Computed values

Calculations on a surface Zn atom (bonded to 3 O, and to O of the adsorbate; 0.1 Å above the adsorbate-free surface's top heavy atom) beside reacted MoO2Cl2 (split into ClMoO2 (on O and Zn) and Cl (on Zn)) on pristine wurtzite ZnO(101̄0) (at a coverage of 0.75/nm²) with r2SCAN on r2SCAN+rVV10 geometries (remark: other products may be lower) yield an initial-state Bader charge of Zn (no core hole) of 1.31 e and a Bader charge of Zn with the core hole (hole charge included) of 1.90 e. Calculations on a Sb atom (in C2H6NSb; bonded to N, and to O of the surface) of the adsorbed product of the step O-Sb(NMe2)2* + H → O-Sb(NMe2)* + HNMe2 (earlier: Sb(NMe2)3 binds at O-H and loses NMe2 as HNMe2) on (101)-oriented α-cristobalite SiO₂ with a single-silanol surface concentration of 4.9 × 10¹⁴ cm⁻² (at a coverage of 0.61/nm²) with PBEsol ΔSCF on r2SCAN+rVV10 geometries (remark: its lab check passed, but had no case like this; its calibration, in a metal, may not carry over; the product may have lower forms; less sure, as electrons probably drifted into a level that the hole pulls down; about the mean of a spin-split line) yield a Sb 3d5/2 binding energy (referenced to the vacuum level of the adsorbate-free surface, calibrated to one measured line) of 535.03 eV. Calculations on a free-standing (101̄0) slab, 1.17 nm thick, of intermetallic Pt₂Al₃ (space group P3̄m1, #164) (10 atomic layers, Al-terminated on both sides, T = 300 K, transport along [0001]) with DFT (r2SCAN) (remark: not checked against measurements) yield a ballistic conductance per unit width G/W of 3.56 G₀/nm, a specific ballistic conductance Gb/A of 0.236 ×10¹⁵ S/m², a ballistic G/A as a fraction of the bulk value of 0.738 and a relative conductivity σ/σ_bulk (constant-τ approximation, same τ for both) of 0.565. With DFT (r2SCAN), we obtain for titanium replacing tungsten in 2H-WSe₂ (spin-polarized, total moment 1 μB at charge state -1 and 0 μB at charge state -2) (remark: an unsure charge correction; such values missed their lab check) an energy released on relaxing charge state -1 from the equilibrium geometry of charge state -2 to its own of 0.02 eV, a SHR in charge state -1, from the geometry of charge state -2 of 0.92, an effective vibrational quantum ħΩ at charge -1 along the generalized coordinate Q between charge states -1 and -2 of 16 meV, an energy released on relaxing charge state -2 from the equilibrium geometry of charge state -1 to its own of 0.02 eV, a SHR in charge state -2, from the geometry of charge state -1 of 0.94 and an effective vibrational quantum ħΩ at charge -2 along the generalized coordinate Q between charge states -1 and -2 of 16 meV. Calculations on an O atom (bonded to 2 In and 2 Zn; 3.24 Å from the defect) at an O vacancy holding one H (charge -1; as H on metal; the missing O was bonded to 3 In and 1 Zn; nearest metals Zn at 1.8 Å, In at 1.9 Å, Zn at 2.0 Å, In at 2.8 Å and In at 3.7 Å) in amorphous In-Zn oxide (In:Zn = 1:3) with LAK on r2SCAN geometries (remark: such values missed their lab check; a learned potential made the glass; it may ionize in a larger cell; metals trap two of the electrons, and in HSE06 such forms are almost never as stable as charge +1; includes a lasting rearrangement of the glass) yield a C_Q (e²qQ/h) of ¹⁷O of 1.92 MHz. With optB86b-vdW, we obtain for SnSSe(Se-Sn-S)/ZrSe₂ in AbC AbC stacking, SnSSe on top and its atoms listed from the bottom (bottom-up stacking notation, uppercase anions, strained into a commensurate 1×1 cell) (remark: not checked against measurements; sensitive to the choice of valence shells) a van der Waals gap (distance between facing atomic planes) of 2.992 angstrom. Calculations on the gas-phase protolysis ReCl5 + (CH3)2NNH2 → Re(CH3N(CH3)NH)Cl4 + HCl with ωB97M-V//ωB97X-D3(BJ) yield a κ_Eckart (highest TS, 100 °C) of 1, a κ_Eckart (highest TS, 200 °C) of 1, a κ_Eckart (highest TS, 300 °C) of 1 and a κ_Eckart (highest TS, 400 °C) of 1. Calculations on cobalt replacing zirconium in m-ZrO₂ (charge 0, spin 5/2, about C1 symmetry, nucleus: O with 1 Co at 2.07 Å and 3 Zr at 2.16 to 2.28 Å, 2.07 Å from the atom with the most spin) with r2SCAN on HSE06 geometries yield a ¹⁷O CQ of -1.71 MHz and a site spin magnetisation (Voronoi-cell integration) of 0.138 electrons.